Calculated properties

| Crystal | Case | Theory | Remark | Result |
|---|---|---|---|---|
| amorphous Si3N4 surface terminated with 4.3 NH2 and 4.3 NH per nm² | etch step (*N)3Si(NH2) + HCl(g) → (*N)3SiCl + NH3(g) (HCl replacing NH2), at the Si atom initially coordinated to four N atoms at 1.73, 1.73, 1.79 and 1.79 Å, breaking the 1.73 Å bond, 1.16 nm² supercell | RPBE//r²SCAN+rVV10 | r2SCAN+rVV10 missed its lab check on barriers; a higher saddle may lie on the way; a proton is already shared or passed in the adsorbed state; its edge-sharing tetrahedra may be unusually reactive; one patch of a glass that a learned potential made; one site of one small amorphous model; the saddle covers only a later part of the step; the surface is metastable, as it has a lower form | activation energy from the adsorbed state 1.12 eV |
| H-terminated Si(111) (one H per surface Si atom) | etch step (*Si)GeI3 + H2O(g) → *SiH + GeI3(OH)(g) (H2O breaking the last Ge-Si back bond), lateral cell size: 1.15 nm² | RPBE//r²SCAN+rVV10 | r2SCAN+rVV10 missed its lab check on barriers; a lower path may exist; a structure isn't fully relaxed | activation energy from the adsorbed state 1.76 eV; transition-state energy minus the sum of the isolated reactant energies 1.80 eV; reverse activation energy relative to the adsorbed products 1.82 eV; overall energy barrier (largest increase from any state to a subsequent one, including desorption) 1.80 eV |
| amorphous SiO2 surface with an F coverage of 4.1 nm⁻² | etch step (*O)2SiF2 + Cl2(g) → (*O)SiClF2 + *OCl (Cl2 breaking the Si-O back bond; once the site has reacted with 1 HF), initial first coordination shell of one Si: F at 1.56, 1.57 Å and O at 1.60, 1.60 Å, in-plane cell area 1.45 nm² | r²SCAN+rVV10 | this method missed its lab check on barriers; a lower path may exist; one patch of a glass that a learned potential made; one site of one small amorphous model; the surface is metastable, as it has a lower form | activation energy from the adsorbed state 3.15 eV; relative energy of the transition state, with the separated reactants as zero 2.84 eV; E_a,rev 1.62 eV; overall activation energy, taken as the largest climb from any state to a later one 3.15 eV |
| Ge(100)-(2×1) with mixed SH/H termination, one SH and one H on every dimer, all SH on a common side of the row | etch step (*Ge)2(*GeH)Ge(SH) + HCl(g) → (*Ge)(*GeH)GeCl(SH) + *GeH (HCl breaking the Ge-Ge back bond), Ge site with initial Ge–S 2.26 Å and Ge–Ge 2.45/2.46/2.50 Å, 1.28 nm² cell | rev-vdW-DF2//r²SCAN+rVV10 | r2SCAN+rVV10 missed its lab check on barriers; a lower path may exist | activation energy from the adsorbed state 1.23 eV; relative energy of the transition state, with the separated reactants as zero 0.95 eV; E_a,rev 0.57 eV; overall activation energy, taken as the largest climb from any state to a later one 1.23 eV |
| clean AlAs(001)-c(4×4)β | reaction H2S(g) → SH* + H* (dissociative adsorption) at the two atoms of one dimer (bare As and bare As), the dimer is the middle one of its block, 1.28 nm² cell | RPBE//r²SCAN+rVV10 | r2SCAN+rVV10 missed its lab check on barriers | activation energy from the adsorbed state 1.38 eV; energy of the activated complex with the isolated reactants taken as zero 1.49 eV; reverse barrier height 0.26 eV; effective barrier (largest climb from any state to a later one along the reaction path) 1.49 eV |
| bare tetragonal W2N(001), of the β-Mo2N type | etch step *NH + HF(g) → F (on 1 W) + *NH-H (HF splitting its H-F bond; once the site has reacted with 1 HF), in-plane supercell area: 1.46 nm2 | rev-vdW-DF2//r²SCAN+rVV10 | not checked against measurements; a higher saddle may lie on the way; its electronic state is in doubt; the saddle covers only a later part of the step; the surface is metastable, as it has a lower form | activation energy from the adsorbed state 0.32 eV; relative energy of the transition state, with the separated reactants as zero -0.35 eV |